DFT results

With DD-PBE0, we obtain for substitutional F on the O site in amorphous Ga-Zn-O (Ga:Zn = 1:2) (at an O site originally bonded to Ga at 1.83 Å, Ga at 1.85 Å, Zn at 1.99 Å) (remark: a learned potential made the glass; not checked against measurements; one site in one model) a V_O filling energy per ½F2 (charge 0 vacant, +1 occupied, ε_F at the CBM, negative if energy is released) of -3.44 eV and a V_O filling energy per ½F2 (charge +2 vacant, +1 occupied, ε_F at the CBM, negative if energy is released) of -6.03 eV.

Calculations on the 180° DW on (11-20) in wurtzite-type ZnSe (the armchair inversion boundary) with DFT-PBEsol (remark: not checked against measurements) yield a domain wall energy of 159 mJ/m², an areal energy barrier for rigid domain-wall motion by one step of 129.1 mJ/m² and a polarisation change across the domain wall of 116.8 μC cm⁻².

With RPBE//rev-vdW-DF2, we obtain for the reaction SiHOCH(CH2N(CH3)2)(CH3)* → dmap* + SiH* on Ni/Si-terminated NiSi(010) (axes b < a < c) (dmap: 1-dimethylamino-2-propoxide) (remark: not checked against measurements) a ΔE_r (each adsorbed species calculated separately) of -0.47 eV.

Calculations on the reaction O2* → 2 O* on Mo/N-terminated β-Mo2N(001) with harmonic transition-state theory on rev-vdW-DF2 (remark: this method missed its lab check on barriers; it probably has a faster way to split; no saddle, as the path falls straight to the products; a reactant or product has no intact minimum) yield a log10 of the reverse rate coefficient in s⁻¹ per surface site at 300 °C, for unit coverages of the reacting species of -19.4.

Calculations on one H2 molecule in ZrO2 in the amorphous state (at one cell's bottleneck, in a ring of 4 Zr and 4 O atoms, centred 1.66 Å from the nearest atom of the undisturbed glass, closest contact H to O 1.57 Å, at the transition state) with r2SCAN+rVV10 (remark: a learned potential made the glass; for the intact gas, which may also react with the glass) yield a highest harmonic vibrational wavenumber of the guest in the rigid glass of 3870 1/cm, a harmonic wavenumber ν̃ of the 2nd highest guest mode in a rigid glass matrix of 1410 1/cm, a 3rd highest harmonic vibrational wavenumber of the guest in the rigid glass of 980 1/cm, a 4th highest harmonic vibrational wavenumber of the guest in the rigid glass of 860 1/cm and a 5th highest harmonic vibrational wavenumber of the guest in the rigid glass of 510 1/cm.

Calculations on the isolated neutral O–W diatomic system (lowest electronic state found, head-on collision, by centre-of-mass energy) with scalar-relativistic r2SCAN (remark: not checked against measurements; lacks spin-orbit coupling, which matters here) yield a distance of closest approach at 1 eV of 1.298 Å, a distance of closest approach at 3 eV of 1.268 Å, a distance of closest approach at 10 eV of 1.189 Å, a distance of closest approach at 30 eV of 1.058 Å and a distance of closest approach at 100 eV of 0.863 Å.

Calculations on Al0.75Sc0.25N in the NaCl (B1) structure containing 8.33% gadolinium on the metal sites (stress-free, one quasi-random Al32Sc12Gd4N48 cell) with HSE06 on r2SCAN+rVV10 geometries (remark: the same calculation in r2SCAN+rVV10 missed its lab check) yield an energy difference from the wurtzite phase, E − E_wurtzite of 229.2 meV per formula unit.

Calculations on an O atom occupying a Se lattice site in monoclinic arsenic selenide in P21/c (on the 4e site with 2 As neighbours at a mean 2.41 Å) with DD-RSH-CAM (remark: this charge state isn't settled) yield a minimum O–As interatomic distance in charge state 0 of 1.78 Å, a distance of the O atom from the lattice site, charge 0 of 0.67 Å, a minimum O–As interatomic distance in charge state -2 of 1.75 Å and a distance of the O atom from the lattice site, charge -2 of 0.74 Å.

With DD-RSH-CAM, we obtain for a Fe atom occupying an Al lattice site in normal spinel magnesium aluminum oxide a minimum Fe–O interatomic distance in charge state -1 of 2.07 Å and a distance of the Fe atom from the lattice site, charge -1 of 0.00 Å.

With PBE0-D3(BJ)//ωB97X-D3(BJ), we obtain for the gas-phase dissociative electron attachment e⁻ + SiH2(CO) → SiH(CO)⁻ + H (remark: not checked against measurements) a thermochemical onset at 0 K of 1.35 eV.

Calculations on adsorbed SiO on the Si-terminated (011) facet of PtSi (axes chosen so that b < a < c) with rev-vdW-DF2 yield a shortest O-Si distance (adsorbate O, surface Si) of 1.67 Å, a shortest Si-Pt distance (adsorbate Si, surface Pt) of 2.51 Å, a minimum Si-Si bond length between adsorbate and surface of 2.75 Å and an adsorbate O–Si bond length of 1.71 Å.

With HSE06 on r2SCAN geometries, we obtain for an O atom (bonded to 1 In and 2 Ga; 2.63 Å from the defect) at an O vacancy (charge 0; the missing O was bonded to 1 In and 2 Ga; nearest metals Ga at 1.5 Å, Ga at 1.6 Å, In at 2.7 Å, Zn at 3.3 Å and In at 3.5 Å) in a-InGaZnO (In:Ga:Zn = 1:3:2) (remark: such values missed their lab check; a learned potential made the glass) a ¹⁷O quadrupolar coupling constant C_Q of 5.31 MHz.

Calculations on (cyclopentadienyl)tris(dimethylamido)hafnium adsorbed on a full inhibitor layer of HCOOH (bound by HCOOH → CHO2* + ½ H2; 7.4 per nm²), less one molecule per cell, on bare W(110) (1.48 nm² cell) with r2SCAN+rVV10 yield a shortest Hf–H distance between the molecule and an inhibitor (Hf in the molecule, H in the inhibitor) of 2.93 Å, a precursor Hf height relative to the top of the undisturbed layer (highest heavy atom) of 3.7 Å and a net QTAIM (Bader) charge of the adsorbed species of 0.02 e.

Calculations on Cu–vacancy pair on the Al sublattice in monoclinic AlCu in C2/m (cell with β = 125°) with r2SCAN + transition-state theory with r2SCAN vibrations (remark: this method missed its lab check on diffusion in compounds; its lowest form is Cu vacancy plus 2 × Cu on Al's site; a lower path may exist) yield a log10 of the defect diffusion coefficient along the a axis in cm²/s at 300 °C of -14.1.

With ωB97X-D3(BJ), we obtain for gaseous Zr(NHMe)(OMe)3⁻ (doublet, anion of: trimethoxo(methylamido)zirconium) (remark: the ion is at best metastable) a distance between Zr and N of 2.106 Å, a shortest Zr–O bond length (central atom to ligand) of 1.998 Å, a longest center-to-ligand Zr–O distance of 2.021 Å, a minimum bond angle θ(N–Zr–O) of 91 deg, a ∠(N–Zr–O)_max of 130 deg and a smallest O–Zr–O bond angle of 93 deg.

Calculations on an O atom (bonded to 1 In, 1 Ga and 1 Zn; 3.24 Å from the defect) at an O vacancy (charge +2; the missing O was bonded to 1 In and 2 Zn; nearest metals In at 2.2 Å, Zn at 2.4 Å, Zn at 2.5 Å, Ga at 2.7 Å and Ga at 2.8 Å) in InGaZnO4 in the amorphous state with DFT (r2SCAN) (remark: such values missed their lab check; a learned potential made the glass) yield a ¹⁷O quadrupolar coupling constant C_Q of 4.89 MHz and an asymmetry parameter of the nuclear quadrupole interaction of 0.66.

With ωB97M(2)//PBE0-D3(BJ), we obtain for the gas-phase reaction Zn(dmap)2 + H2O → Zn(OH)(dmap) + Hdmap (dmap: 1-dimethylamino-2-propoxo) (remark: not checked against measurements; the saddle lies below the separated products; the reactants first form a complex; the barrier from the reactants' complex may be much higher) a one-step enthalpic barrier at 298 K, measured from the isolated reactants of -25.2 kJ/mol.

Calculations on the gas-phase silylation reaction WBr5 + Si2H6 → W(SiH3)Br4 + SiH3Br with ωB97X-D3(BJ) yield a length of the reacting W–Br bond in the first reactant of 2.39 Å, a Mayer bond order (MBO) of the reactive W–Br bond in the first reactant of 1.20, a net charge on the W atom in reactant 1 by Hirshfeld partitioning of 0.39 e, a reactive silicon–silicon bond length in the second reactant of 2.33 Å, a MBO(Si–Si) for the reacting bond in the second reactant of 0.95 and a q(Si) (Hirshfeld, reacting atom of reactant 2) of 0.2 e.

Calculations on gaseous CuCl(N2) (name: chloro(dinitrogen)copper) with binary-encounter-Bethe (BEB) theory on Hartree-Fock orbitals with an ωB97M-V threshold (remark: not checked against measurements; Hartree-Fock's electronic state may differ from DFT's) yield a Maxwellian EII rate coefficient at kT_e = 2 eV of 2.7e-16 m³/s, a Maxwellian EII rate coefficient at kT_e = 3 eV of 2e-15 m³/s, a Maxwellian EII rate coefficient at kT_e = 5 eV of 1.2e-14 m³/s and a Maxwellian EII rate coefficient at kT_e = 10 eV of 5.8e-14 m³/s.

Calculations on tetragonal IrTi (r2SCAN structure) with r2SCAN+SOC (remark: the lattice has imaginary phonons at 295 K in one or more functionals) yield a ρ₀λ product along a (constant mean free path approximation) of 8.00 ×10⁻¹⁶ Ω m², a ρλ along the c axis at constant λ of 5.36 ×10⁻¹⁶ Ω m² and a ρλ product (constant mean free path, from the direction-averaged conductivity) of 6.87 ×10⁻¹⁶ Ω m².

With HSE06 (relaxed in HSE06) + transition-state theory with r2SCAN prefactors, we obtain for H interstitial in amorphous Ga-Zn-O (Ga:Zn = 1:1) (162-atom sample no. 6) (remark: a learned potential made the glass; the activation energy is too high, to judge by measurements) a log₁₀(D / cm² s⁻¹) in charge state +1 at 100 °C of -17.9, a log₁₀(D / cm² s⁻¹) in charge state +1 at 200 °C of -14.5, a log₁₀(D / cm² s⁻¹) in charge state +1 at 300 °C of -12.3 and a log₁₀(D / cm² s⁻¹) in charge state +1 at 400 °C of -10.8.

With DFT (LDA), we obtain for Pca2₁ ZrO2 with 6.25% Sr on cation sites, compensated by vacancies on 3.12% of O sites ((001) film at 0% biaxial strain, one quasi-random Zr30Sr2O62 cell, single domain, axis 1 the long one and 3 along the polarization as counted from fluorite) (remark: not checked against measurements) an elastic tensor component C44 of 81 GPa, an elastic tensor component C55 of 76 GPa and an elastic tensor component C66 of 102 GPa.

Calculations on the gas-phase dissociative ionization e⁻ + Si(iPr)Cl3 → Si(iPr)Cl2 + Cl⁺ + 2 e⁻ with PBE0-D3(BJ)//ωB97X-D3(BJ) (remark: not checked against measurements) yield a thermochemical onset at 0 K of 17.66 eV.

Calculations on gaseous SnH3(CF3) (name: trihydrido(trifluoromethyl)tin) with ωB97X-D3(BJ) yield an energy of zero-point vibrations of 0.933 eV, an ω_min (harmonic) of 88 1/cm and an ω_max (harmonic) of 2021 1/cm.

With ωB97M-V//ωB97X-D3(BJ), we obtain for the electron-induced loss of a singly charged chlorine cation from gas-phase LaCl3(NH3) leaving neutral LaCl2(NH3) and 2 free electrons (remark: not checked against measurements) a thermochemical onset at 0 K of 18.65 eV.

With ωB97M-V//ωB97X-D3(BJ), we obtain for the splitting of a free FeI(CO)4 molecule into neutral Fe(CO)4 and I fragments (remark: not checked against measurements; a ground state's spin is unsure) a 0 K bond dissociation energy of 2.18 eV.

With DFT-PBEsol, we obtain for O on N's site in a stack of amorphous Al2O3 between TiN(001) electrodes (4.2 Å inside the electrode from interface 1, at a site bonded to 6 Ti, 8.6×10¹³ per cm²) (remark: one site in one model; not checked against measurements) an E_f at the electrode's E_F (O2 and N2 molecule references) of -1.59 eV.

Calculations on the gas-phase dissociative ionization e⁻ + Mo(O)H → MoO⁺ + H + 2 e⁻ with r2SCAN-D4//ωB97X-D3(BJ) (remark: not checked against measurements; a ground state's spin is unsure) yield a thermochemical onset at 0 K of 10.56 eV.

With rev-vdW-DF2//r2SCAN+rVV10, we obtain for the reaction HF(g) → HF(surface, split or whole) on rearranged form of amorphous Ta2O5 with OH, after adsorbing 0.8 HF per nm² (1.27 nm² cell) (remark: not checked against measurements; one patch of a glass that a learned potential made) a cumulative average reaction energy up to this coverage, starting from zero of -1.20 eV.

Calculations on the complex formed by an O atom occupying a C lattice site and a missing Si atom in 3C-silicon carbide (3C polytype, charge 0, spin 1, about C3v symmetry, nucleus: Si with 4 C at 1.83 to 1.91 Å, 1.83 Å from the atom with the most spin, mean of 3 alike) with PBEsol on HSE06 geometries yield a net spin within the atom's Voronoi cell of 0.008 electrons.

Calculations on adsorbed RuI on the Ru/Si-terminated (110) surface of CsCl-type RuSi with rev-vdW-DF2 yield a shortest Ru-Si distance (adsorbate Ru, surface Si) of 2.22 Å, a minimum Ru-Ru bond length between adsorbate and surface of 2.48 Å, a shortest I-Ru distance (adsorbate I, surface Ru) of 2.85 Å and an adsorbate Ru–I bond length of 2.70 Å.

With RPBE//rev-vdW-DF2, we obtain for the dissociation of adsorbed MoI2 into adsorbed MoI and I on Mo(321) (remark: this method puts whole depositions too far uphill) a ΔE_r (each adsorbed species calculated separately) of -0.01 eV.